Simulation summary

SrNi2Ga5 (space group Immm) | DFT-r2SCAN | bulk modulus: 80 GPa
La6Rh3Pt (space group P2_1/m) | DFT-r2SCAN | bulk modulus: 50 GPa
FePd6 (space group C2/m) | DFT-r2SCAN | bulk modulus: 185 GPa
Pr2Ir3Ge5 (space group Ibam) | DFT-r2SCAN | bulk modulus: 146 GPa